Calculated properties

## GeSb2Se2Te2 in R3m, #160, isolated sheet, 1 monolayer
DFT-PBE results
remark: doubtful
ionization energy: 4.59 eV

## Cu4TiS4(001) surface in I-42m, #121, 10.5 Å thick film
DFT-PBEsol results
ionization energy: 5.63 eV

## 12R-PbI2, isolated sheet, 2 ML
LAK results
ionization energy: 6.50 eV

## Y2Sc3N5, (100) slab, thickness ≈ 10 Å, indexed as {211} in the underlying cubic cell
DFT-PBEsol results
ionization energy: 3.11 eV

## GeSb2S4, isolated sheet
rev-vdW-DF2 results
remark: doubtful
ionization energy: 6.19 eV

## 3R-MoSe2 in R3m, sheet, 4 layers
PBE+D3(BJ) results
remark: doubtful
ionization energy: 4.98 eV

## Sb2SeTe2 in Pm, sheet, 2 layers
HSE06@PBE results
remark: doubtful
ionization energy: 5.01 eV

## ordered Hf0.5Ti0.5O2(010) surface in P21212, #18, 7.6 Å thick film
DFT-PBEsol results
ionization energy: 6.52 eV

## In2PBr(100) surface in Pmn21, #31, 8.3 Å thick film
RPBE results
ionization energy: 4.83 eV

## zincblende ZnSe(110) surface in F-43m, #216, 11.9 Å thick film
DFT-PBEsol results
ionization energy: 5.67 eV
measured: ionisation energy 6.82 eV ((110) face, photothreshold)

## In2GaAsP2(010) surface in Cc, #9, 6.2 Å thick film
DFT-r2SCAN results
ionization energy: 5.46 eV

## GeSiO4 in P21/c, (010) surface, 10.9 Å film
HSE06@PBE results
ionization energy: 9.75 eV

## Na2BrF in P4/mmm, (110) surface, 11.2 Å film
rSCAN results
ionization energy: 6.95 eV

## AlN(110) surface in Fm-3m, #225, 21.5 Å thick film
LAK results
ionization energy: 4.70 eV
measured: AlN (P63mc): ionisation energy 9.5 eV (air-exposed epitaxial film, unchanged after sputter and anneal, synchrotron ARUPS)

## ordered In0.5Al0.5N(11-20) surface in P3m1, #156, 8.2 Å thick film
DFT (LDA) results
ionization energy: 5.57 eV

## ordered GeS0.5Se0.5, isolated sheet
DFT-PBEsol results
ionization energy: 4.42 eV